Calculated properties

We ran hybrid DFT (HSE06) on interstitial O near the interface of Al2O3 on cation-terminated In0.5Ga0.5As(001) (0.8 Å into the In0.5Ga0.5As from interface 2, the lower cation-terminated (001) face of In0.5Ga0.5As against Al2O3, bonded to 1 As + 1 In at charge 0, bonded to 1 Ga + 2 In at charge -2) (remark: one site in one model; one charge is only metastable; this method missed its lab check) and found that its vertical charge transition level above the In$_{0.5}$Ga$_{0.5}$As VBM (charge -1 → -2) is 0.21 eV, its E$_{relax}$ after vertical transition (-1 → -2) is 0.35 eV and its configuration coordinate displacement ΔQ for the -1/-2 transition is 3.2 amu^½ Å.